DFT results

With HSE06 hybrid DFT, we obtain for the barium tin sulfide BaSn2S3 (C2/c, No. 15) a theoretical bandgap of 1.5 eV.
Calculations on intermetallic CaMgPd2In4 (Amm2, No. 38) with r2SCAN meta-GGA yield a B0 of 73 GPa.
With r²SCAN+rVV10, we obtain for the cesium lanthanum plutonium telluride Cs3LaPu2Te6 (C2/m, No. 12) an energy above the ground-state hull of 0.0 meV/atom, an energy of cohesion of 3.98 eV per atom, a mass per unit volume of 5.97 g cm⁻³ and a heat of formation with spin-orbit effects included of -1.545 eV per atom.
Calculations on the potassium plutonium selenide K2PuSe3 (C2/m, No. 12) with r²SCAN+rVV10 yield an electron effective mass along a of 5.2 m_0 and an electron effective mass me* along the b direction of 14 m_0.
With r²SCAN+rVV10, we obtain for Tl4I3F (Immm) a CBM effective mass of 0.28 m_0.
With r²SCAN+rVV10, we obtain for Ba2AgAs (Fm-3m) an average Bader charge of Ba of 1.25 e, an average Bader charge of Ag of -0.82 e and an average Bader charge of As of -1.68 e.
With r2SCAN meta-GGA, we obtain for As2 Nb1 Si2 Ti1 (P4mm, No. 99) an avg. Bader vol. (Ti) of 9.8 Å³, an avg. Bader vol. (Nb) of 13.6 Å³, an avg. Bader vol. (Si) of 15.9 Å³ and an avg. Bader vol. (As) of 20.1 Å³.
With r2SCAN meta-GGA, we obtain for Li1 Mo4 Nd2 O16 Tl1 (C2/c, No. 15) an E(VB) − E(VB−1) of 0.00 eV.
Calculations on Tl3La(BO3)4 (R32) with r²SCAN + SOC yield a valence-band spin splitting Δv of 0.00 meV and a conduction-band spin splitting of 0.00 meV.
With r2SCAN meta-GGA, we obtain for V4WS8 (P63/mmc) a number of electrons in occupied 5d states per W atom of 4.8, a centroid of the occupied W 5d PDOS (EF = 0) of -3.98 eV, a number of electrons in occupied 3d states per V atom of 3.9, a centroid of the occupied V 3d PDOS (EF = 0) of -2.74 eV, a number of electrons in occupied 3p states per S atom of 4.5 and a centroid of the occupied S 3p PDOS (EF = 0) of -4.50 eV.
Calculations on the lanthanum cerium fluoride LaCeF6 (Amm2, No. 38) with r²SCAN+U shifted to the HSE06 gap yield a refractive index at 589 nm for light polarized along a of 1.60, an index of refraction along b at a wavelength of 589 nm of 1.60 and a RI at 589 nm (along c) of 1.59.
With r2SCAN meta-GGA, we obtain for In1 Na1 O12 P3 Ta1 (R3c, No. 161) a number of electrons in occupied 5s states per In atom of 0.4, an In 5s-band center vs. VBM (occupied states) of -6.97 eV, a number of electrons in occupied 5p states per In atom of 0.8, an In 5p-band center vs. VBM (occupied states) of -4.90 eV, a number of electrons in occupied 5d states per Ta atom of 2.3 and a Ta 5d-band center vs. VBM (occupied states) of -4.90 eV.